First-principles data

Compound & System & Method & Remark & Isotropic part of the ⁶⁷Zn hyperfine interaction [MHz] & Zinc-67 principal hyperfine parameter A of smallest magnitude [MHz] & Principal value of A(⁶⁷Zn) with the second-largest magnitude [MHz] & Zinc-67 principal hyperfine parameter A of largest magnitude [MHz] \\
\hline
amorphous gallium zinc oxide with an atomic Ga:Zn ratio of 1:2 & Zn atom (neighbours O at 1.87, 1.93 and 1.94 Å; nearest metal Ga at 2.79 Å; 1.6 Å from the defect) at an O vacancy (charge +1; the missing O was bonded to 1 Ga and 2 Zn; nearest metals Zn at 1.6 Å, Ga at 1.8 Å, Zn at 2.4 Å, Ga at 3.2 Å and Zn at 3.4 Å) & r2SCAN meta-GGA & not checked against measurements; a learned potential made the glass; the isotropic part lacks core polarization; this form is never the stable one in HSE06 & 94.0 & 82.0 & 86.0 & 114 \\
underdense amorphous InGaZnO$_{4}$ of density 5.53 g/cm³ & Zn atom (neighbours O at 1.87, 1.91 and 1.92 Å; H at 1.76 Å; nearest metal Zn at 2.81 Å; 1.76 Å from the defect) at interstitial H (charge 0; as H on metal; nearest metals Zn at 1.7 Å, Zn at 1.8 Å, Ga at 2.6 Å, Ga at 3.3 Å and Zn at 3.3 Å) & HSE06 on r²SCAN geometries & a learned potential made the glass; the isotropic part lacks core polarization; this form is never the stable one in HSE06 & -40.8 & -27.1 & -42.3 & -53.1 \\
a-InGaZnO (In:Ga:Zn = 1:1:2) & Zn atom (neighbours O at 1.90, 1.91 and 2.01 Å; nearest metal Ga at 2.84 Å; 1.97 Å from the defect) at an O vacancy (charge +1; the missing O was bonded to 1 Ga and 2 Zn; nearest metals Ga at 1.8 Å, Zn at 2.0 Å, Zn at 2.4 Å, Zn at 3.5 Å and Zn at 3.7 Å) & LAK on r²SCAN geometries & not checked against measurements; a learned potential made the glass; the isotropic part lacks core polarization; this form is never the stable one in HSE06 & 63.2 & 52.7 & 60.1 & 76.8 \\
amorphous gallium zinc oxide with an atomic Ga:Zn ratio of 1:5 & Zn atom (neighbours O at 1.95, 1.96 and 1.99 Å; nearest metal Zn at 2.86 Å; 1.92 Å from the defect) at an O vacancy (charge +1; the missing O was bonded to 1 Ga and 3 Zn; nearest metals Ga at 1.7 Å, Zn at 1.9 Å, Zn at 2.2 Å, Zn at 2.7 Å and Zn at 3.3 Å) & HSE06 on r²SCAN geometries & not checked against measurements; a learned potential made the glass; the structure isn't a minimum in HSE06; the isotropic part lacks core polarization; this form is never the stable one in HSE06 & 175 & 166 & 167 & 194 \\
amorphous indium zinc oxide with an atomic In:Zn ratio of 1:2 & Zn atom (neighbours O at 1.89, 1.94 and 1.98 Å; nearest metal Zn at 2.72 Å; 1.92 Å from the defect) with the most spin in its sphere at an O vacancy (charge +1; the missing O was bonded to 4 Zn; nearest metals Zn at 1.9 Å, Zn at 1.9 Å, Zn at 2.0 Å, Zn at 2.4 Å and Zn at 3.4 Å) & LAK on r²SCAN geometries & not checked against measurements; a learned potential made the glass; it may ionize in a larger cell; the isotropic part lacks core polarization; this form is never the stable one in HSE06 & 113 & 103 & 108 & 127 \\
amorphous gallium zinc oxide with an atomic Ga:Zn ratio of 1:1 & Zn atom (neighbours O at 1.90, 1.91, 2.05 and 2.07 Å; nearest metal Ga at 2.81 Å; 2.26 Å from the defect) at an O vacancy (charge +1; the missing O was bonded to 1 Ga and 2 Zn; nearest metals Ga at 1.6 Å, Zn at 1.8 Å, Zn at 2.3 Å, Ga at 3.1 Å and Ga at 3.5 Å) & LAK on r²SCAN geometries & not checked against measurements; a learned potential made the glass; the isotropic part lacks core polarization; this form is never the stable one in HSE06 & -12.0 & -10.7 & -11.4 & -13.9 \\
amorphous In-Ga-Zn oxide (In:Ga:Zn = 1:3:6) & Zn atom (neighbours O at 1.95, 1.97, 2.03 and 2.12 Å; H at 2.11 Å; nearest metal Zn at 2.91 Å; 2.11 Å from the defect) at interstitial H (charge 0; as H on metal; nearest metals Zn at 1.8 Å, Zn at 1.8 Å, Zn at 2.1 Å, Zn at 2.4 Å and Ga at 3.0 Å) & HSE06 on r²SCAN geometries & a learned potential made the glass; the structure isn't a minimum in HSE06; the isotropic part lacks core polarization; this form is never the stable one in HSE06 & -14.0 & -11.2 & -14.5 & -16.5 \\
amorphous indium zinc oxide with an atomic In:Zn ratio of 1:1 & Zn atom (neighbours O at 1.87, 1.90, 2.11 and 2.37 Å; nearest metal In at 3.15 Å; 1.92 Å from the defect) at an O vacancy (charge +1; the missing O was bonded to 1 In and 3 Zn; nearest metals In at 1.8 Å, Zn at 1.9 Å, Zn at 2.2 Å, Zn at 2.6 Å and Zn at 3.3 Å) & LAK on r²SCAN geometries & not checked against measurements; a learned potential made the glass; it may ionize in a larger cell; the isotropic part lacks core polarization; this form is never the stable one in HSE06 & 6.0 & 1.0 & 3.7 & 13.5 \\
amorphous In-Ga-Zn oxide (In:Ga:Zn = 5:1:6) & Zn atom (neighbours O at 1.86, 1.95 and 1.98 Å; H at 1.75 Å; nearest metal Zn at 2.60 Å; 1.75 Å from the defect) at an O vacancy holding one H (charge 0; as H on metal; the missing O was bonded to 2 In and 2 Zn; nearest metals Zn at 1.9 Å, Zn at 2.1 Å, In at 2.1 Å, In at 2.3 Å and In at 3.7 Å) & HSE06 on r²SCAN geometries & not checked against measurements; a learned potential made the glass; the isotropic part lacks core polarization; this form is never the stable one in HSE06 & 5.6 & 1.2 & -1.7 & 17.5 \\
a-InGaZnO (In:Ga:Zn = 2:1:1) & Zn atom (neighbours O at 1.87, 1.93, 1.96 and 1.99 Å; nearest metal In at 3.05 Å; 3.72 Å from the defect) at interstitial H (charge 0; as H on metal; nearest metals Zn at 1.7 Å, In at 2.1 Å, Zn at 2.6 Å, In at 2.8 Å and In at 3.0 Å) & r2SCAN meta-GGA & a learned potential made the glass; the structure isn't a minimum in HSE06; the isotropic part lacks core polarization; this form is never the stable one in HSE06 & -7.9 & -5.2 & -8.0 & -10.5 \\
a-InGaZnO (In:Ga:Zn = 1:1:4) & Zn atom (neighbours O at 1.94, 1.96 and 1.98 Å; H at 1.79 Å; nearest metal Zn at 2.81 Å; 1.79 Å from the defect) at interstitial H (charge 0; as H on metal; nearest metals Zn at 1.8 Å, Zn at 1.8 Å, Ga at 3.1 Å, In at 3.1 Å and Zn at 3.2 Å) & r2SCAN meta-GGA & a learned potential made the glass; the structure isn't a minimum in HSE06; the isotropic part lacks core polarization; this form is never the stable one in HSE06 & -34.2 & -23.2 & -34.8 & -44.7 \\
a-InGaZnO (In:Ga:Zn = 2:1:2) & Zn atom (neighbours O at 1.92, 1.94, 2.01 and 2.04 Å; H at 1.75 Å; nearest metal Ga at 2.91 Å; 1.75 Å from the defect) at interstitial H (charge 0; as H on metal; nearest metals Zn at 1.7 Å, Zn at 1.8 Å, In at 2.9 Å, In at 3.3 Å and In at 3.5 Å) & HSE06 on r²SCAN geometries & a learned potential made the glass; the structure isn't a minimum in HSE06; the isotropic part lacks core polarization; this form is never the stable one in HSE06 & -58.2 & -40.6 & -56.8 & -77.1 \\
a-InGaZnO (In:Ga:Zn = 1:3:2) & Zn atom (neighbours O at 1.90, 1.95 and 2.09 Å; nearest metal Zn at 2.82 Å; 1.38 Å from the defect) at an O vacancy holding one H (charge 0; as H on metal; the missing O was bonded to 1 Ga and 3 Zn; nearest metals Zn at 1.4 Å, Ga at 1.8 Å, Ga at 3.2 Å, Zn at 3.4 Å and Ga at 3.6 Å) & r2SCAN meta-GGA & not checked against measurements; a learned potential made the glass; the isotropic part lacks core polarization; this form is never the stable one in HSE06 & 152 & 144 & 146 & 166 \\